{"formula": "a-GaZnO (Ga:Zn = 2:1)", "case": "O atom (bonded to 2 Ga and 1 Zn; 2.84 Å from the defect) at interstitial H (charge +1; as a hydroxyl; nearest metals Ga at 2.4 Å, Zn at 2.5 Å, Ga at 2.5 Å, Ga at 2.6 Å and Zn at 3.3 Å)", "xc": "r²SCAN", "remark": "such values missed their lab check; a learned potential made the glass; the sign means little, as η is near 1", "quadrupole coupling C_Q of ¹⁷O [MHz]": -4.24, "field-gradient asymmetry η": 0.91}
{"formula": "amorphous In-Ga-Zn oxide (In:Ga:Zn = 1:4:1)", "case": "O atom (bonded to 1 In and 2 Ga; 2.52 Å from the defect) at an O vacancy holding one H (charge -1; as H on metal; the missing O was bonded to 1 In and 2 Ga; nearest metals In at 1.7 Å, Ga at 1.9 Å, Ga at 1.9 Å, Ga at 3.2 Å and Ga at 3.6 Å)", "xc": "HSE06 on r²SCAN geometries", "remark": "such values missed their lab check; a learned potential made the glass; metals trap two of the electrons, and in HSE06 such forms are almost never as stable as charge +1; the sign means little, as η is near 1", "quadrupole coupling C_Q of ¹⁷O [MHz]": -4.42}
{"formula": "a-GaZnO (Ga:Zn = 1:1)", "case": "O atom (bonded to 1 Ga and 2 Zn; 3.72 Å from the defect) at interstitial H (charge +1; as a hydroxyl; nearest metals Ga at 2.4 Å, Ga at 2.5 Å, Zn at 2.8 Å, Zn at 2.8 Å and Ga at 3.0 Å)", "xc": "LAK on r²SCAN geometries", "remark": "such values missed their lab check; a learned potential made the glass", "quadrupole coupling C_Q of ¹⁷O [MHz]": 4.76}
{"formula": "a-GaZnO (Ga:Zn = 5:1)", "case": "O atom (bonded to 2 Ga and 1 Zn at 1.85 to 1.96 Å), quenched sample no. 4, free of defects", "xc": "r²SCAN", "remark": "such values missed their lab check; a learned potential made the glass", "quadrupole coupling C_Q of ¹⁷O [MHz]": -4.08, "field-gradient asymmetry η": 0.70}
{"formula": "a-InGaO (In:Ga = 3:1)", "case": "O atom (bonded to 2 In and 1 Ga; 3.50 Å from the defect) at an O vacancy with one H 3.6 Å away (charge -1; as H on metal; the missing O was bonded to 3 In and 1 Ga; the metals nearest to the vacant site are Ga at 1.3 Å, In at 1.7 Å, In at 2.6 Å, In at 2.6 Å and In at 3.7 Å)", "xc": "HSE06 on r²SCAN geometries", "remark": "such values missed their lab check; a learned potential made the glass; metals trap two of the electrons, and in HSE06 such forms are almost never as stable as charge +1", "quadrupole coupling C_Q of ¹⁷O [MHz]": 5.85}
{"formula": "a-InZnO (In:Zn = 1:3)", "case": "O atom (bonded to 2 In and 2 Zn; to 1 In and 3 Zn without the defect; 2.81 Å from the defect) at an O vacancy holding one H (charge -1; as H on metal; the missing O was bonded to 1 In and 3 Zn; nearest metals Zn at 1.9 Å, Zn at 2.1 Å, Zn at 2.1 Å, In at 2.2 Å and Zn at 3.1 Å)", "xc": "LAK on r²SCAN geometries", "remark": "such values missed their lab check; a learned potential made the glass; it may ionize in a larger cell; metals trap two of the electrons, and in HSE06 such forms are almost never as stable as charge +1", "quadrupole coupling C_Q of ¹⁷O [MHz]": -2.94}
{"formula": "a-InZnO (In:Zn = 1:2)", "case": "O atom (bonded to 3 In and 1 Zn; 3.05 Å from the defect) at an O vacancy holding two H (charge 0; as two H on metals; the missing O was bonded to 2 In and 2 Zn; nearest metals In at 2.1 Å, Zn at 2.2 Å, Zn at 2.4 Å, In at 2.8 Å and Zn at 3.0 Å)", "xc": "LAK on r²SCAN geometries", "remark": "such values missed their lab check; a learned potential made the glass; includes a lasting rearrangement of the glass", "quadrupole coupling C_Q of ¹⁷O [MHz]": -2.67}
{"formula": "a-GaZnO (Ga:Zn = 1:5)", "case": "O atom (bonded to 2 Ga and 1 Zn; 2.56 Å from the defect) at an O vacancy (charge 0; the missing O was bonded to 1 Ga and 3 Zn; nearest metals Ga at 1.6 Å, Zn at 1.7 Å, Zn at 2.6 Å, Zn at 2.8 Å and Ga at 3.2 Å)", "xc": "HSE06 on r²SCAN geometries", "remark": "such values missed their lab check; a learned potential made the glass", "quadrupole coupling C_Q of ¹⁷O [MHz]": 4.64}
{"formula": "a-InZnO (In:Zn = 1:5)", "case": "O atom (bonded to 1 In and 3 Zn at 1.99 to 2.15 Å), quenched sample no. 4, free of defects", "xc": "HSE06 on r²SCAN geometries", "remark": "such values missed their lab check; a learned potential made the glass", "quadrupole coupling C_Q of ¹⁷O [MHz]": -1.95}
{"formula": "amorphous InGaZnO4", "case": "O atom (bonded to 2 In and 2 Zn; 3.30 Å from the defect) at interstitial H (charge +1; as a hydroxyl; nearest metals In at 2.5 Å, Zn at 2.5 Å, Zn at 2.5 Å, Ga at 2.8 Å and Zn at 3.1 Å)", "xc": "r²SCAN", "remark": "such values missed their lab check; a learned potential made the glass", "quadrupole coupling C_Q of ¹⁷O [MHz]": 3.18, "field-gradient asymmetry η": 0.81}
{"formula": "a-InGaO (In:Ga = 1:1)", "case": "O atom (bonded to 2 In and 1 Ga at 1.86 to 2.11 Å), quenched sample no. 8, free of defects", "xc": "r²SCAN", "remark": "such values missed their lab check; a learned potential made the glass", "quadrupole coupling C_Q of ¹⁷O [MHz]": 4.81, "field-gradient asymmetry η": 0.19}
{"formula": "a-GaZnO (Ga:Zn = 1:2)", "case": "O atom (bonded to 1 Ga and 2 Zn at 1.82 to 1.96 Å) (the lower in coupling of 2 such), quenched sample no. 5, free of defects", "xc": "r²SCAN", "remark": "such values missed their lab check; a learned potential made the glass", "quadrupole coupling C_Q of ¹⁷O [MHz]": 4.81, "field-gradient asymmetry η": 0.61}
{"formula": "a-In–Ga–Zn–O with cation ratio In:Ga:Zn = 4:2:3", "case": "O atom (bonded to 2 In and 1 Zn; 2.97 Å from the defect) at an O vacancy (charge 0; the missing O was bonded to 1 In, 1 Ga and 2 Zn; nearest metals Ga at 1.5 Å, Zn at 1.7 Å, Zn at 2.1 Å, In at 2.4 Å and Zn at 3.4 Å)", "xc": "LAK on r²SCAN geometries", "remark": "such values missed their lab check; a learned potential made the glass", "quadrupole coupling C_Q of ¹⁷O [MHz]": 4.90}
{"formula": "a-In–Ga–Zn–O with cation ratio In:Ga:Zn = 1:2:1", "case": "O atom (bonded to 3 Ga; 2.24 Å from the defect) at interstitial H (charge -1; as a hydroxyl; nearest metals Ga at 2.5 Å, In at 2.7 Å, In at 3.0 Å, Ga at 3.1 Å and Zn at 3.1 Å)", "xc": "HSE06 on r²SCAN geometries", "remark": "such values missed their lab check; a learned potential made the glass; it may ionize in a larger cell; metals trap two of the electrons, and in HSE06 such forms are almost never as stable as charge +1", "quadrupole coupling C_Q of ¹⁷O [MHz]": 3.42}
{"formula": "a-In–Ga–Zn–O with cation ratio In:Ga:Zn = 1:3:2", "case": "O atom (bonded to 2 Ga; 3.43 Å from the defect) at an O vacancy (charge 0; the missing O was bonded to 2 In and 1 Ga; nearest metals In at 1.3 Å, In at 1.8 Å, Ga at 2.9 Å, Zn at 3.3 Å and Zn at 3.5 Å)", "xc": "r²SCAN", "remark": "such values missed their lab check; a learned potential made the glass", "quadrupole coupling C_Q of ¹⁷O [MHz]": -4.85, "field-gradient asymmetry η": 0.65}
{"formula": "a-In–Ga–Zn–O with cation ratio In:Ga:Zn = 2:3:1", "case": "O atom (bonded to 3 Ga; 3.39 Å from the defect) at an O vacancy (charge 0; the missing O was bonded to 1 In, 1 Ga and 1 Zn; nearest metals In at 1.8 Å, Ga at 2.0 Å, Zn at 2.2 Å, In at 3.3 Å and In at 3.5 Å)", "xc": "r²SCAN", "remark": "such values missed their lab check; a learned potential made the glass; includes a lasting rearrangement of the glass", "quadrupole coupling C_Q of ¹⁷O [MHz]": 6.12, "field-gradient asymmetry η": 0.21}
{"formula": "a-InZnO (In:Zn = 2:1)", "case": "O atom (bonded to 2 In and 2 Zn; 3.91 Å from the defect) at interstitial H (charge +1; as a hydroxyl; nearest metals Zn at 2.4 Å, In at 2.6 Å, In at 2.8 Å, In at 2.9 Å and In at 3.0 Å)", "xc": "r²SCAN", "remark": "such values missed their lab check; a learned potential made the glass; the structure isn't a minimum in HSE06", "quadrupole coupling C_Q of ¹⁷O [MHz]": 2.25, "field-gradient asymmetry η": 0.30}
{"formula": "a-InGaO (In:Ga = 1:5)", "case": "O atom (bonded to 2 In and 2 Ga; 3.35 Å from the defect) at interstitial H (charge -1; as a hydroxyl; nearest metals Ga at 2.6 Å, Ga at 2.6 Å, Ga at 2.8 Å, Ga at 2.8 Å and In at 3.0 Å)", "xc": "r²SCAN", "remark": "such values missed their lab check; a learned potential made the glass; the structure isn't a minimum in HSE06; metals trap two of the electrons, and in HSE06 such forms are almost never as stable as charge +1; includes a lasting rearrangement of the glass", "quadrupole coupling C_Q of ¹⁷O [MHz]": 2.30, "field-gradient asymmetry η": 0.42}
{"formula": "a-In–Ga–Zn–O with cation ratio In:Ga:Zn = 4:1:1", "case": "O atom (bonded to 1 In and 2 Ga; 2.74 Å from the defect) at interstitial H (charge +1; as a hydroxyl; nearest metals Ga at 2.6 Å, In at 2.6 Å, In at 2.8 Å, In at 3.0 Å and In at 3.3 Å)", "xc": "HSE06 on r²SCAN geometries", "remark": "such values missed their lab check; a learned potential made the glass; the structure isn't a minimum in HSE06; includes a lasting rearrangement of the glass", "quadrupole coupling C_Q of ¹⁷O [MHz]": 7.01}
{"formula": "a-In–Ga–Zn–O with cation ratio In:Ga:Zn = 10:1:1", "case": "O atom (bonded to 3 In at 2.05 to 2.12 Å), quenched sample no. 5, free of defects", "xc": "r²SCAN", "remark": "such values missed their lab check; a learned potential made the glass", "quadrupole coupling C_Q of ¹⁷O [MHz]": 4.29, "field-gradient asymmetry η": 0.65}
{"formula": "a-InGaO (In:Ga = 2:1)", "case": "O atom (bonded to 3 In and 1 Ga; 3.50 Å from the defect) at an O vacancy with one H 4.1 Å away (charge -1; as H on metal; the missing O was bonded to 1 In and 2 Ga; the metals nearest to the vacant site are In at 1.6 Å, In at 1.6 Å, In at 2.9 Å, In at 3.2 Å and Ga at 3.5 Å)", "xc": "LAK on r²SCAN geometries", "remark": "such values missed their lab check; a learned potential made the glass; metals trap two of the electrons, and in HSE06 such forms are almost never as stable as charge +1", "quadrupole coupling C_Q of ¹⁷O [MHz]": -4.26}
{"formula": "a-In–Ga–Zn–O with cation ratio In:Ga:Zn = 1:3:6", "case": "O atom (bonded to 1 Ga and 3 Zn; 2.91 Å from the defect) at interstitial H (charge -1; as H on metal; nearest metals Zn at 1.6 Å, Zn at 1.7 Å, Zn at 2.9 Å, Zn at 3.1 Å and Zn at 3.2 Å)", "xc": "LAK on r²SCAN geometries", "remark": "such values missed their lab check; a learned potential made the glass; usually not the lowest form at this charge; includes a lasting rearrangement of the glass", "quadrupole coupling C_Q of ¹⁷O [MHz]": 1.79}
{"formula": "amorphous In-Ga oxide (In:Ga = 1:2)", "case": "O atom (bonded to 3 In and 1 Ga; 3.74 Å from the defect) at interstitial H (charge -1; as H on metal; nearest metals Ga at 1.5 Å, Ga at 1.9 Å, Ga at 2.8 Å, In at 3.0 Å and Ga at 3.1 Å)", "xc": "HSE06 on r²SCAN geometries", "remark": "such values missed their lab check; a learned potential made the glass; usually not the lowest form at this charge", "quadrupole coupling C_Q of ¹⁷O [MHz]": 1.42}
{"formula": "a-In–Ga–Zn–O with cation ratio In:Ga:Zn = 5:1:3", "case": "O atom (bonded to 1 Ga and 3 Zn; 2.57 Å from the defect) at interstitial H (charge -1; as H on metal; nearest metals Zn at 1.7 Å, In at 1.9 Å, Zn at 2.5 Å, Ga at 2.9 Å and In at 3.2 Å)", "xc": "r²SCAN", "remark": "such values missed their lab check; a learned potential made the glass; usually not the lowest form at this charge", "quadrupole coupling C_Q of ¹⁷O [MHz]": 2.34, "field-gradient asymmetry η": 0.58}
{"formula": "a-Ga₂O₃", "case": "O atom (bonded to 3 Ga; 2.89 Å from the defect) at interstitial H (charge -1; as a hydroxyl; nearest metals Ga at 2.4 Å, Ga at 2.4 Å, Ga at 2.9 Å, Ga at 3.3 Å and Ga at 3.4 Å)", "xc": "LAK on r²SCAN geometries", "remark": "such values missed their lab check; a learned potential made the glass; metals trap two of the electrons; includes a lasting rearrangement of the glass", "quadrupole coupling C_Q of ¹⁷O [MHz]": 4.12}
{"formula": "amorphous In-Ga-Zn oxide (In:Ga:Zn = 3:2:1)", "case": "O atom (bonded to 1 In, 1 Ga and 2 Zn; to 1 In, 1 Ga and 1 Zn without the defect; 2.16 Å from the defect) at interstitial H (charge -1; as H on metal; nearest metals In at 1.8 Å, Ga at 2.0 Å, Zn at 2.0 Å, Ga at 2.8 Å and Ga at 3.1 Å)", "xc": "LAK on r²SCAN geometries", "remark": "such values missed their lab check; a learned potential made the glass; usually not the lowest form at this charge", "quadrupole coupling C_Q of ¹⁷O [MHz]": 1.78}
{"formula": "a-In–Ga–Zn–O with cation ratio In:Ga:Zn = 2:1:3", "case": "O atom (bonded to 2 In and 1 Ga; 3.77 Å from the defect) at interstitial H (charge -1; as H on metal; nearest metals Zn at 1.7 Å, Ga at 1.8 Å, In at 2.6 Å, Ga at 3.0 Å and Zn at 3.0 Å)", "xc": "HSE06 on r²SCAN geometries", "remark": "such values missed their lab check; a learned potential made the glass; usually not the lowest form at this charge", "quadrupole coupling C_Q of ¹⁷O [MHz]": 5.17}
{"formula": "a-In–Ga–Zn–O with cation ratio In:Ga:Zn = 5:1:6", "case": "O atom (bonded to 1 In, 1 Ga and 2 Zn at 1.86 to 2.24 Å), quenched sample no. 5, free of defects", "xc": "r²SCAN", "remark": "such values missed their lab check; a learned potential made the glass", "quadrupole coupling C_Q of ¹⁷O [MHz]": -3.89, "field-gradient asymmetry η": 0.32}